CdZn3S3Se (space group Cm); DD-RSH-CAM; computed widest gap near the Fermi level 3.205 eV; computed gap between filled and empty levels 3.205 eV
Mn2Al (space group I4/mmm, #139); r2SCAN+rVV10; density of states within about 0.4 eV of the Fermi level 0.777 states/eV per atom
ordered Mg0.4Zn0.6S(100) (space group I-4m2, #119), 3.9 Å thick; HISS (remark: doubtful: it includes the strain energy of another functional's geometry); surface energy 0.46 J/m²
PtNi3(11-20) (space group R-3m, #166), 5.2 Å thick; DFT (LDA); computed band gap 0.00 eV
Ag2CuSbSe4(100) (space group I-42m, #121), 8.6 Å thick; HISS; work function 5.46 eV
Ba6Mg2In (space group Fmmm), (010) surface, 14.9 Å film; DFT-r2SCAN; density of states within about 0.2 eV of the Fermi level 0.900 states/eV per atom
Sr3Zn11 (space group C2/m); DFT-PBEsol; density of states within about 0.4 eV of the Fermi level 0.413 states/eV per atom
tetragonal perovskite KNbO3, substitutional Ca on the K site (Ca_K), doped with 25% calcium; Hartree-Fock (remark: doubtful); net spin moment of the cell 0.000 μB; largest spin moment on one atom 0.000 μB
MgAg2Cu (space group I-4m2), neutral Ag-on-Mg antisite, 36-atom cell, from the pure elements; r2SCAN+SOC (remark: doubtful: it includes the strain energy of another functional's geometry); formation energy 0.61 eV
MgMnF4 (space group P21/c), O substituting for F (next to 1 Mg and 2 Mn), 1 in 24; DFT-PBEsol; net spin moment of the cell 1 μB; largest spin moment on one atom 4.298 μB
Mg8Ag2In (space group Imm2, #44); r2SCAN+rVV10; density of states within about 0.4 eV of the Fermi level 0.297 states/eV per atom
YCu4(001) (space group I4/mmm, #139), 4.4 Å thick; DFT-r2SCAN; surface energy 1.21 J/m²
PdAuCuSn2(11-20) (space group P3m1, #156), 4.4 Å thick; DFT-HSE06 (remark: doubtful); work function 4.19 eV
CaY2Cu(110) (space group P4/mmm, #123), 4.9 Å thick; DFT-r2SCAN; surface energy 0.80 J/m²
BaVSn2F8(010) (space group P-1, #2), 11.0 Å thick; DFT-r2SCAN; magnetic moment 0.25 μB per atom
SrRh2 (space group P63/mmc), Ag substituting for Rh (site 1 of 2), 4.17% Ag; DFT-HSE06; density of states within about 0.4 eV of the Fermi level 0.580 states/eV per atom